[r2SCAN, of the electrons alone, at long wavelengths] BaAu2GeSe4 (space group C222_1): birefringence magnitude = 0.380, optical index n = 2.829
[rev-vdW-DF2] TaWSe4 (space group P-6m2): calculated density = 8.86 g/cc, energy above the convex hull of competing phases = 17 meV atom⁻¹, DOS at the Fermi level = 0.47 per eV per atom [experimental value: W0.50Ta0.50Se2 (alloy, CdCl2 type, R-3m): density 8.999 g/cm³ (powder, X-ray density)]
[r2SCAN+rVV10] V5GaC2 (space group Immm), (001) slab: surface energy γ = 2.74 J m⁻²
[HSE06] ordered Cd0.2Zn0.8Te (space group I-4): computed smallest direct gap = 2.14 eV